Simulation summary

We ran SCAN on Ga₄HgP₄Te (R3m, rhombohedral) and found that its DOS within ~0.2 eV of EF is 0.057 states/eV per atom.